| crystal | symmetry | system | functional | result |
|---|---|---|---|---|
| Ru9Ni | P-6m2 | -3.6% isotropic strain within the (0001) plane | r²SCAN | unit-cell edge length a 2.602 Å; lattice parameter c 21.54 Å; volumetric mass density 12.73 g cm⁻³; mean NN distance 2.593 Å; distance from nickel to the closest atom in its first coordination shell 2.571 Å; longest Ni bond length in the first coordination shell 2.602 Å |
| Sc2InN | R-3m | uniaxially strained by +2% along [0001] | r²SCAN | unit-cell edge length a 3.264 Å; lattice parameter c 22.68 Å; volumetric mass density 5.208 g cm⁻³; mean NN distance 2.478 Å; distance from indium to the closest atom in its first coordination shell 3.180 Å; longest In bond length in the first coordination shell 3.264 Å |
| SrPdNiGa5 | Imm2 | - | r²SCAN | unit-cell edge length a 4.055 Å; cell length b 7.131 Å; lattice parameter c 9.955 Å; volumetric mass density 6.937 g cm⁻³; mean NN distance 2.507 Å |
| ScGaO3 | C2/c | - | HSE | unit-cell edge length a 9.762 Å; cell length b 9.115 Å; lattice parameter c 5.395 Å; volumetric mass density 4.573 g cm⁻³; mean NN distance 1.885 Å; conventional-cell β 100.1 ° |